Within r2SCAN+rVV10, a gain peak (mostly the antisymmetric deformation of CH3 bonded to Si) in the infrared difference spectrum (after less before, reacting groups only, field normal to the surface, 20 cm-1 line width) of the step N-H* + SiMe3(NMe2) → N-SiMe3* + HNMe2 on AlN(10-10), with one NH2 on each top Al and one H on each top N (0.9 nm² cell) (remark: the product may have lower forms) is found to have a harmonic vibrational wavenumber ν̃ of 1457 cm^-1. The band of the scissor of SiH2 bonded to C and Si (one mode per cell) at the reacting site after the step SiH3CH3(g) → SiH2CH3* + H* (at an adatom and the nearest rest atom (bare Si and bare Si)) on clean Si(111)-2×2 with adatoms (1.5 nm² cell) was studied in DFT (PBEsol) (remark: the product may have lower forms), where its harmonic vibrational wavenumber ν̃ equals 881 cm^-1. Within HSE06 at r2SCAN's lattice, the nitrogen–nitrogen complex (N_O–N_O) in cuprite (Cu2O) (charge -1, D2d symmetry, local vibrational mode: the 3rd highest of 3, shared by the defect's N and N, 2-fold degenerate) (remark: its lab check passed, but had no case like this) is found to have an ω_harm of 708 cm^-1. Within rev-vdW-DF2, the band of the symmetric Mo-O stretch of O bonded to Hf and Mo (mixed with the skeletal bend at Hf bonded to seven O; one mode per cell) at the reacting site after the step O-H* + MoO2Cl2 → O-MoO2Cl* + HCl on hydroxylated monoclinic HfO2(-111), with 2.3 terminal OH and 2.3 bridging OH per nm² (1.3 nm² cell) (remark: such values missed their lab check in r2SCAN+rVV10; the product may have lower forms) is found to have a harmonic vibrational wavenumber ν̃ of 851 cm^-1. The band of the symmetric N-H stretch of weakly hydrogen-bonded NH2 bonded to Si (5 modes per cell) at the reacting site before the step N-H* + Hf(NEtMe)4 → N-Hf(NEtMe)3* + HNEtMe on β-Si3N4(0001) with NH2 and NH coverages of 6.0 and 6.0 nm⁻² (1.5 nm² cell) was studied in rev-vdW-DF2 (remark: such values missed their lab check in r2SCAN+rVV10), where its harmonic vibrational frequency (intensity-weighted average) equals 3392 cm^-1. Within PBEsol at r2SCAN's lattice, the aluminum–oxygen complex (Al_Zn–O_i) in InGaZnO4 in P2/m (Ga and Zn ordered in rows, charge -1, C1 symmetry, local vibrational mode: the 2nd highest of 5 found about its light atoms) (remark: its lab check passed, but had no case like this; further local modes may be missing) is found to have a vibrational wavenumber in the harmonic approximation using a cell with 84 sites and a single k point of 893 cm^-1. Within r2SCAN+rVV10, the band of the umbrella of CH3 bonded to N (2 modes per cell) at the reacting site after the step O-H* + O-Hf(NEtMe)3* → (O)2Hf(NEtMe)2* + HNEtMe (earlier: Hf(NEtMe)4 binds at O-H and loses NEtMe as HNEtMe) on amorphous SiO2 with a surface OH density of 4.1 nm⁻² (1.5 nm² cell) (remark: such values missed their lab check in r2SCAN+rVV10; one small patch, and a learned potential made the glass; the product may have lower forms) is found to have a harmonic vibrational frequency (intensity-weighted average) of 1443 cm^-1. N on C's site next to interstitial O in 4H-SiC in P63mc (4H polytype, charge -1, Cs symmetry, local vibrational mode: the highest of 2 found about its light atoms) was studied in PBEsol at r2SCAN's lattice (remark: further local modes may be missing), where its ω_harm equals 1004 cm^-1. The band of the rock of SiH3 bonded to Si (mixed with the motion of the slab's own bonds; 4 modes per cell) at the reacting site after the step Si2H6(g) → SiH3* + SiH3* (at the two atoms of one dimer (bare Si and bare Si)) on otherwise H-covered Si0.25Ge0.75(001)-2×1 (2.5 nm² cell) was studied in DFT (PBEsol) (remark: the product may have lower forms), where its harmonic vibrational frequency (intensity-weighted average) equals 486 cm^-1. The indium–hydrogen complex (In_Ga–H_i) in GaN (charge +1, Cs symmetry, local vibrational mode: the highest of 6, mainly a stretch of N-H) was studied in r2SCAN meta-GGA, where its ω_harm equals 3270 cm^-1, its harmonic LVM frequency ω after D-for-H substitution at the defect equals 2389 cm^-1 and its ν̃_harm (¹⁴N → ¹⁵N at an N 1.03 Å from the defect H) equals 3263 cm^-1. Within DFT (PBEsol), the band of the bend of OH bonded to two Zr (the lower in wavenumber of 2 such; 2 modes per cell) at the reacting site before the step O-H* + HfCl4 → O-HfCl3* + HCl on hydroxylated m-ZrO2(-111) (4.5 μ-OH per nm²) (1.3 nm² cell) (remark: such values missed their lab check in r2SCAN+rVV10) is found to have a harmonic vibrational frequency (intensity-weighted average) of 702 cm^-1. The carbon–hydrogen complex (C_O–H_i) in β-Ga2O3 (charge +3, at a 3-fold site of O, C1 but nearly Cs symmetry, local vibrational mode: the highest of 5, mainly a stretch of C-H) was studied in RPBE at r2SCAN's lattice, where its ω_harm equals 3016 cm^-1. Within PBEsol at r2SCAN's lattice, the vacancy–hydrogen complex (Va_O–H_i) in Si2N2O in Cmc21 (charge -1, C1 symmetry, local vibrational mode: the highest of 2, mainly a stretch of Si-H) is found to have an ω_harm of 1778 cm^-1. Within r2SCAN meta-GGA, the vacancy–hydrogen complex (Va_Se–H_i) in ZnSe (charge +1, C2v symmetry, local vibrational mode: the 3rd highest of 3, a bend or wag of H across its bonds to Zn and Zn) is found to have an ω_harm of 620 cm^-1, a vibrational wavenumber in the harmonic approximation using a cell with 64 sites and a single k point of 629 cm^-1 and a harmonic LVM frequency ω after D-for-H substitution at the defect of 441 cm^-1. gaseous RuH2F⁻ (triplet, anion of: fluorodihydridoruthenium) was studied in ωB97X-D3(BJ), where its ω_harm (mode 1 of 6, numbered by increasing wavenumber) equals 142 cm^-1, its ω_harm (mode 2 of 6, numbered by increasing wavenumber) equals 290 cm^-1, its ω_harm (mode 3 of 6, numbered by increasing wavenumber) equals 442 cm^-1, its ω_harm (mode 4 of 6, numbered by increasing wavenumber) equals 728 cm^-1, its ω_harm (mode 5 of 6, numbered by increasing wavenumber) equals 1927 cm^-1 and its ω_harm (mode 6 of 6, numbered by increasing wavenumber) equals 2020 cm^-1. The band of the Al-F stretch of F bonded to Al (the lower in wavenumber of 2 such; 2 modes per cell) on amorphous Al2O3 with a surface F coverage of 7.2 nm⁻² (1.1 nm² cell) was studied in rev-vdW-DF2 (remark: such values missed their lab check in r2SCAN+rVV10; one small patch, and a learned potential made the glass), where its harmonic vibrational frequency (intensity-weighted average) equals 822 cm^-1.